Calculated properties

With r²SCAN-D4/SMD//B3LYP-D4, we obtain for Si–Ge oxidation by HO$_2$⁻(aq) in SiGe modeled as the Si(GeH$_3$)(OH)$_2$-GeH$_3$ cluster (4 extra explicit H2O, [etchant] = 1 M, multistep oxidation pathway) (remark: this method missed its lab check) a ΔG of the reactant complex vs. separated reactants (25 °C) of -20.7 kJ mol⁻¹, a ΔG$_{TS1}$ relative to the sum of the isolated reactants (Si–O bond making, T = 25 °C) of 18.5 kJ mol⁻¹, a G(adduct intermediate) − G(separated reactants) at 25 °C of -13.2 kJ mol⁻¹, a Gibbs free energy of TS2 (Ge–O bond formation, Si–Ge and O–O bond cleavage, H transfer) relative to the separated reactants at 25 °C of -18.6 kJ mol⁻¹ and a free energy of the product complex with respect to the isolated reactants at 25 °C of -479.3 kJ mol⁻¹. With r²SCAN-D4/SMD//B3LYP-D4, we obtain for cleavage of the indium-nitrogen (In-N) bond of the InN model cluster InF$_2$(H$_2$O)-NHIn(OH)$_2$(H$_2$O) by H$_2$O$_2$ in water, the O-O bond of H$_2$O$_2$ remaining whole (1 M etchant, 3 more waters treated explicitly, bond from the metal to the incoming group forms first) (remark: this method missed its lab check; includes the metal's uptake of water; the metal may hold too few waters; forms with a further bridge, which can be much lower, were left out) a ΔG of the reactant complex vs. separated reactants (25 °C) of -67.3 kJ mol⁻¹, a ΔG$_{TS1}$ relative to the sum of the isolated reactants (In–O bond making, T = 25 °C) of -37.0 kJ mol⁻¹, a Gibbs free energy of the intermediate (bond intact, new non-water ligand on the metal) relative to the separated reactants at 25 °C of -64.5 kJ mol⁻¹, a Gibbs free energy ΔG at 25 °C of the second transition state, involving cleavage of the In–N bond and 2 hydrogen transfers, referenced to infinitely separated reactants of -3.3 kJ mol⁻¹ and a free energy of the product complex with respect to the isolated reactants at 25 °C of -83.7 kJ mol⁻¹.